Calculated properties

rhombohedral lithium niobium oxide LiNbO2 (#160), molybdenum-for-niobium substitution (Mo(Nb)), 1 out of 13 by DD-RSH-CAM -> net μ_spin per cell 1 Bohr magnetons
wurtzite MgSe, platinum-for-magnesium substitution (Pt(Mg)), 1 out of 24 by TASK -> net μ_spin per cell 1.991 Bohr magnetons, max. atomic spin moment m_s 1.096 Bohr magnetons
cubic Mg3N2, sodium-for-magnesium substitution (Na(Mg)), 1 out of 24 by BEEF-vdW -> net μ_spin per cell 1 Bohr magnetons, max. atomic spin moment m_s 0.235 Bohr magnetons
TiRuO3 (R-3), neutral Ru vacancy, 40-atom cell by r2SCAN+D3(BJ)-ATM -> net μ_spin per cell 2 Bohr magnetons, max. atomic spin moment m_s 0.296 Bohr magnetons
tetragonal BaMn2PAs (#107), tellurium-for-arsenic substitution (Te(As)), 1 out of 5 by HSEsol -> net μ_spin per cell 48.28 Bohr magnetons, max. atomic spin moment m_s 4.373 Bohr magnetons
trigonal RbLiSiF6 (#149), neutral fluorine self-interstitial (F(i)), 27-atom simulation cell by PBEsol+SOC -> net μ_spin per cell 0.999 Bohr magnetons, max. atomic spin moment m_s 0.625 Bohr magnetons, maximum magnitude of the site-projected orbital moment 0.001 Bohr magnetons
rhombohedral ordered Ga0.75Al0.25N (#160), neutral gallium-site vacancy (V(Ga)) (site 2 of 3), 32-atom simulation cell by PBEsol -> net μ_spin per cell 2.99 Bohr magnetons, max. atomic spin moment m_s 0.548 Bohr magnetons
half-Heusler TiPtGe, lutetium-for-platinum substitution (Lu(Pt)), 1 out of 8 by PBEsol -> net μ_spin per cell 3 Bohr magnetons, max. atomic spin moment m_s 1.080 Bohr magnetons